{"compound": "amorphous In-Zn oxide (In:Zn = 1:5)", "system": "O atom (bonded to 1 In and 3 Zn; 3.36 Å from the defect) at an O vacancy holding two H (charge 0; as two H on metals; the missing O was bonded to 2 In and 2 Zn; nearest metals Zn at 2.1 Å, Zn at 2.1 Å, In at 2.2 Å, In at 2.8 Å and Zn at 3.2 Å)", "method": "r2SCAN", "remark": "not checked against measurements; a learned potential made the glass; with the core hole its sign may differ", "initial-state O 1s binding-energy shift (relative to its element's mean in the defect-free film) [eV]": -0.28, "initial-state O 1s binding-energy shift (relative to the same atom without the defect) [eV]": -0.09}
{"compound": "elementary step Ni(CH3CH(CH2)NCHCHNCH(CH3)CH3)_ad → Ni_ad + CH3CH(CH2)NCHCHNCH(CH3)CH3_ad on aluminum-terminated NiAl(100)", "method": "rev-vdW-DF2", "Ni-N distance in the transition state (breaking bond) [Å]": 3.02, "magnitude of the transition state's imaginary frequency (rigid slab) [cm-1]": 86, "net Bader charge on the adsorbate in the transition state [e]": -4.00, "zero-point correction to the forward barrier [eV]": -0.05}
{"compound": "amorphous gallium-zinc oxide (2:1 Ga:Zn)", "system": "O atom (bonded to 3 Ga at 1.82 to 2.00 Å), pristine, quenched model 8", "method": "r2SCAN", "remark": "such values missed their lab check; a learned potential made the glass; the sign means little, as η is near 1", "quadrupole coupling C_Q of ¹⁷O [MHz]": 4.73, "field-gradient asymmetry η": 0.97}
{"compound": "α-Al2O3", "space_group": "R-3c", "system": "interstitial Ni, charge +3, spin 1/2, about Ci symmetry, nucleus: O with 4 Al at 1.89 to 2.09 Å and 1 Ni at 1.98 Å, 1.98 Å from the atom with the most spin, mean of 2 alike", "method": "DD-PBE0 on HSE06 geometries", "isotropic ¹⁷O hyperfine coupling a [MHz]": -51.0, "axial ¹⁷O hyperfine coupling b (A∥ = a + 2b) [MHz]": -19.3, "quadrupole coupling eQVzz/h of ¹⁷O [MHz]": 2.37, "net spin on the atom (in its Voronoi cell) [electrons]": 0.101}
{"compound": "oxygen interstitial (O_i) in amorphous In-Ga oxide with In:Ga = 3:1", "system": "site whose relaxed q = 0 state is a peroxy group, bonds in Å: first O to Ga 2.07, In 2.25 and In 2.61, second O to In 2.05 and 2.19", "method": "r2SCAN", "remark": "a learned potential made the glass; not checked against measurements, and a related check on crystals missed; a single hole may be bound too weakly; one site in one model; includes a lasting rearrangement of the glass; a lower form of another sort isn't counted", "effective correlation energy U [eV]": -0.55}
{"compound": "amorphous gallium-zinc oxide (5:1 Ga:Zn)", "system": "Ga atom (bonded to 4 O; 2.87 Å from the defect) at an O vacancy (charge +2; the missing O was bonded to 3 Ga; nearest metals Ga at 1.9 Å, Ga at 2.8 Å, Ga at 2.9 Å, Ga at 3.1 Å and Ga at 3.6 Å)", "method": "r2SCAN", "remark": "such values missed their lab check; a learned potential made the glass; includes a lasting rearrangement of the glass", "quadrupole coupling C_Q of ⁷¹Ga [MHz]": -28.8, "field-gradient asymmetry η": 0.56}
{"compound": "hydroxylated wurtzite ZnO(0001), with 5.6 bridging OH per nm²", "system": "surface O atom (bonded to Zn, and to Cl of the adsorbate; 0.7 Å above the adsorbate-free surface's top heavy atom) beside reacted ClF3 (split into ClF2 (on O and Zn) and F (on Zn)), coverage 0.92 per nm²", "method": "HSE06 ΔSCF on r2SCAN+rVV10 geometries", "remark": "its lab check passed, but had no case like this; the slab has an unscreened polarization field; the slab's own field lowers the top's lines by roughly 0.2 eV against the substrate's; other products may be lower; less sure, as electrons probably drifted into a level that the hole pulls down", "core-level O 1s binding energy (from the vacuum level of the adsorbate-free surface, calibrated to one measured line) [eV]": 536.45, "core-level O 1s binding-energy shift (relative to the substrate's own line) [eV]": 3.34}
{"compound": "bare (111)B face of InAs reconstructed with 2×2 periodicity", "system": "reaction Sb(CH3)3(g) → Sb(CH3)2* + CH3* (dissociative adsorption) at two atoms of one trimer (bare As and bare As), slab model with a 1.92 nm² lateral cell", "method": "rev-vdW-DF2//r2SCAN+rVV10", "remark": "r2SCAN+rVV10 missed its lab check on barriers; other bonds change too", "reverse barrier [eV]": 1.81}